Calculated properties

| Crystal | Space group | Method | Bulk modulus [GPa] |
|---|---|---|---|
| Na2TiWO6 | P4/mmm, no. 123 | PET-MAD-S 1.6 (machine-learned potential) | 175 |
| Cs2InAlCl6 | Fm-3m | GGA-PBEsol | 23 |